DFT results

At the r²SCAN+rVV10 with HSE06 band edges level, I-42d CuAlSe2(101) on I-42d MgGeP2(101), fit 2 (remark: this method missed its lab check) shows a valence offset (film less substrate) of -0.05 eV and a conduction offset (film less substrate) of 0.18 eV.
At the r²SCAN+rVV10 level, Ba3Sr2As3 [P63/mcm] shows a mean electron mass of 0.41 electron masses.
At the r²SCAN with HSE06 band edges level, Oᵢ in β-YDS [C2/m] (remark: further charges may be stable) shows a zero phonon line (electron capture at charge 0) of 3.82 eV.
At the r2SCAN level, dicobalt trisulfide (Co₂S₃) [R3̄] shows a Curie temperature of 99 K, a Curie Weiss temperature of 39 K and a magnon bandwidth of 301 meV.
According to r2SCAN, Ir-193 Moessbauer spectrometry of Zn₂Ir₂Co₂ZrHf [P4̄m2] has a quadrupole splitting (Ir) of 0.36 mm/s, a field gradient Vzz (Ir) of 2.11 ×10²¹ V/m² and a field gradient's asymmetry (Ir) of 0.78.
At the r²SCAN+rVV10 level, cubic potassium hexabromoiridate(IV) shows a hydrostatic bulk modulus of 21.1 GPa.
According to r2SCAN, Ag₂Ca₅Sr₂ [Cmce] has a field gradient's asymmetry (Sr) of 0.09 and a field gradient's asymmetry (Ag) of 0.32.
According to r2SCAN, In₂AuNi [P3̄m1] has a quadrupole coupling size (Au) of 504 MHz and a highest NQR line (Au) of 252 MHz.
At the r²SCAN with spin–orbit coupling level, AuPd₈Fe₂ [C2/m] shows a magnetic anisotropy constant of 0.26 MJ/m³, a magnetic anisotropy energy of 0.13 meV per magnetic atom, a magnetic anisotropy field of 1.0 T, a magnetic hardness parameter of 0.88 and a bound on the energy product of 84 kJ/m³.
At the r²SCAN with spin–orbit coupling level, HfTaMnFe [P4mm] shows an orbital moments (spins along c, Hf) of -0.014 μB, an orbital moments (spins along c, Fe) of 0.020 μB, an orbital moments (spins along [110], Hf) of -0.011 μB, an orbital moments (spins along [110], Ta) of -0.007 μB and an orbital moments (spins along [110], Fe) of 0.015 μB.
At the r²SCAN+rVV10 level, Ir-193 Moessbauer spectrometry of IrAg₂TlCl₆ [R3̄] shows a quadrupole splitting (Ir) of 0.00 mm/s, a field gradient Vzz (Ir) of 0.021 ×10²¹ V/m² and a field gradient's asymmetry (Ir) of 0.00.
According to r2SCAN, SrZrGe2O7 [C2] has a rms displacement along one axis at 298 K (Sr) of 0.101 Å, a rms displacement along one axis at 298 K (Zr) of 0.065 Å, a rms displacement along one axis at 298 K (Ge) of 0.067 Å and a rms displacement along one axis at 298 K (O) of 0.095 Å.
At the r2SCAN level, Ir-193 Moessbauer spectrometry of IrBa₃TlO₆ [R3̄c] shows a quadrupole splitting (Ir) of 2.40 mm/s, a field gradient Vzz (Ir) of 15.5 ×10²¹ V/m² and a field gradient's asymmetry (Ir) of 0.00.
According to r²SCAN+rVV10, InZnGeAs₃ [Cm] has a rms displacement at 298 K (Zn, a) of 0.114 Å, a rms displacement at 298 K (Zn, b) of 0.113 Å, a rms displacement at 298 K (Zn, c) of 0.114 Å, a rms displacement at 298 K (In, a) of 0.105 Å, a rms displacement at 298 K (In, b) of 0.111 Å and a rms displacement at 298 K (In, c) of 0.107 Å.
At the r²SCAN with spin–orbit coupling level, C₂₀H₂₀MnN₂O₈ [P1̄] shows a magnetic anisotropy constant of 0.0077 MJ/m³ and a magnetic anisotropy energy of 0.022 meV per magnetic atom.
At the r²SCAN with spin–orbit coupling level, IrV₂Ge [P2₁/m] shows a magnetic anisotropy constant of 1.65 MJ/m³ and a magnetic anisotropy energy of 0.28 meV per magnetic atom.
According to r²SCAN+rVV10, RbCs₂O [C2/m] has a states at Fermi level of 0.06 per eV per atom and an unenhanced Sommerfeld coefficient of 0.56 mJ/(mol K²).
According to r2SCAN, yttrium oxide hydroxide nitrate (Y₄O(NO₃)(OH)₉) [P2₁] has a hole Frohlich coupling of 9.98.
According to r²SCAN with HSE06 band edges, F(O) in gamma-tungstic oxide (site 4e at 0.02 0.24 0.74, in the growth that favours it most) (remark: further charges may be stable) has a formation energy with Fermi level at valence band top (charge 0) of -0.06 eV.
At the r2SCAN level, In₂AuHf [P4/mmm] shows a quadrupole coupling size (Au) of 238 MHz and a highest NQR line (Au) of 119 MHz.
According to r2SCAN, PtNbB [Cmcm] has a field gradient Vzz (B) of -0.16 ×10²¹ V/m², a field gradient's asymmetry (B) of 0.48, a quadrupole coupling size (B) of 0.153 MHz and a highest NQR line (B) of 0.079 MHz.
According to r²SCAN with HSE06 band edges, Ta on La's site in LaTa3O9 [Pnma] (in the growth that favours it most) (remark: further charges may be stable) has a formation energy with Fermi level at valence band top (charge +1) of -1.12 eV.
At the r2SCAN level, Zr₂FeS₄ [Cm] shows a rms displacement along one axis at 298 K (Fe) of 0.082 Å, a rms displacement along one axis at 298 K (Zr) of 0.079 Å and a rms displacement along one axis at 298 K (S) of 0.081 Å.
At the r2SCAN level, Ag₂BaGeS₄ [I222] shows a rms displacement at 298 K (Ag, a) of 0.133 Å, a rms displacement at 298 K (Ag, b) of 0.172 Å, a rms displacement at 298 K (Ag, c) of 0.194 Å, a rms displacement at 298 K (Ba, a) of 0.125 Å, a rms displacement at 298 K (Ba, b) of 0.117 Å and a rms displacement at 298 K (Ba, c) of 0.106 Å.
At the r2SCAN level, FeYBaO₄ [Pnma] shows a Curie temperature of 36 K.
At the r2SCAN level, Ir-193 Moessbauer spectrometry of IrRhMg₂O₆ [R3] shows a quadrupole splitting (Ir) of 2.25 mm/s, a field gradient Vzz (Ir) of 14.6 ×10²¹ V/m² and a field gradient's asymmetry (Ir) of 0.00.
According to r2SCAN, SrCaZn [P4/nmm] has a states at the Fermi level of 0.59 per eV per atom.
At the r²SCAN+rVV10 with HSE06 band edges level, Cdᵢ in CdMgTe₂ [I4̄2d] (remark: further charges may be stable) shows a zero phonon line (hole capture at charge 0) of 1.59 eV, a relaxation energy (hole capture at charge 0) of 0.27 eV, a mean phonon energy (hole capture at charge 0) of 20 meV, an emission peak if radiative (hole capture at charge 0) of 1.32 eV and an emission width at 300 K (hole capture at charge 0) of 0.29 eV.
At the r2SCAN level, V2MnFe [P4/mmm] (remark: may be wrong, to judge by measurements) shows a Curie temperature of 2470 K, a mean field temperature of 3150 K, a Curie Weiss temperature of -5210 K, a magnon bandwidth of 902 meV, a spin wave stiffness of 8720 meV Å² and an exchange stiffness of 65 pJ/m.
At the r²SCAN with spin–orbit coupling level, Ni₉Fe₂W [P4/mmm] shows an orbital moments (spins along c, Fe) of 0.062 μB and an orbital moments (spins along a, Fe) of 0.059 μB.
According to r2SCAN, IrTa [P2₁/m] has a field gradient's asymmetry (Ta) of 0.95, a field gradient Vzz (Ir) of 5.64 ×10²¹ V/m² and a field gradient's asymmetry (Ir) of 0.14.
According to r²SCAN+rVV10 with HSE06 band edges, CaAgAs(101̄0) [P6̄2m] grown on GeS(100) [Pnma] has a conduction offset (film less substrate) of -0.48 eV.